{"formula": "CBrAs", "sg": "R3m", "case": "-1.5% biaxial strain in (0001), no Poisson relaxation", "xc": "HSE06+D3", "⟨dNN⟩ [Å]": 1.698, "distance from arsenic to the closest atom in its first coordination shell [Å]": 1.656, "longest As–neighbour distance in the first coordination sphere [Å]": 1.656}
{"formula": "ZrTeSe", "sg": "P-3m1", "case": "same cell size and shape as PdTeSe", "xc": "r2SCAN+D3(BJ)", "⟨dNN⟩ [Å]": 2.661, "average of the 6 shortest interatomic distances from the Zr site [Å]": 2.681}
{"formula": "PbGeSi4N8", "sg": "I-4", "case": "+4.5% [100]/[001] shear strain", "xc": "HSE06", "⟨dNN⟩ [Å]": 1.761, "distance from germanium to the closest atom in its first coordination shell [Å]": 1.874, "longest Ge–neighbour distance in the first coordination sphere [Å]": 1.919}
{"formula": "ZrTi2Si3", "sg": "I4/mmm", "case": "same cell size and shape as ZrPd2Si3", "xc": "r2SCAN", "⟨dNN⟩ [Å]": 2.430, "average distance from the Ti site to its first coordination shell [Å]": 2.397}
{"formula": "Ba3Ag2Sb4", "sg": "C2/m", "case": "+3% [001]/[010] shear strain", "xc": "r2SCAN", "⟨dNN⟩ [Å]": 3.034, "distance from barium to the closest atom in its first coordination shell [Å]": 3.572, "longest Ba–neighbour distance in the first coordination sphere [Å]": 3.869}
{"formula": "V2Mo2SeTe7", "sg": "P3m1", "case": "on the lattice of W2Mo2SeTe7", "xc": "rev-vdW-DF2", "⟨dNN⟩ [Å]": 2.684, "average of the 6 shortest interatomic distances from the V site [Å]": 2.690}
{"formula": "MgSiO3", "sg": "Pbca", "case": "+1.5% shear strain between [010] and [001]", "xc": "PBEsol", "⟨dNN⟩ [Å]": 1.699, "distance from silicon to the closest atom in its first coordination shell [Å]": 1.596, "longest Si–neighbour distance in the first coordination sphere [Å]": 1.690}
{"formula": "MoPt5Cu4", "sg": "P4/mmm", "case": "+2% biaxial strain in the (001) plane, other dimensions held", "xc": "r2SCAN", "⟨dNN⟩ [Å]": 2.680, "distance from molybdenum to the closest atom in its first coordination shell [Å]": 2.756, "longest Mo–neighbour distance in the first coordination sphere [Å]": 2.820}
{"formula": "Rb4CdAs2", "sg": "R-3m", "case": "same cell size and shape as K4CdAs2", "xc": "HSE06", "⟨dNN⟩ [Å]": 3.010, "average distance from the Rb site to its first coordination shell [Å]": 3.741}
{"formula": "TiSn2Se3S3", "sg": "R3", "case": "on the lattice of HfSn2Se3S3", "xc": "r2SCAN+D3(BJ)", "⟨dNN⟩ [Å]": 2.538, "average of the 6 shortest interatomic distances from the Ti site [Å]": 2.554}
{"formula": "SrCu2O2", "sg": "I41/amd", "case": "+3% biaxial strain in (100), no Poisson relaxation", "xc": "r2SCAN", "⟨dNN⟩ [Å]": 1.995, "distance from oxygen to the closest atom in its first coordination shell [Å]": 1.854, "longest O–neighbour distance in the first coordination sphere [Å]": 1.863}
{"formula": "TaCo2Ni", "sg": "I-4m2", "case": "+4.5% [100]/[001] shear strain", "xc": "r2SCAN", "⟨dNN⟩ [Å]": 2.520, "distance from tantalum to the closest atom in its first coordination shell [Å]": 2.526, "longest Ta–neighbour distance in the first coordination sphere [Å]": 2.635}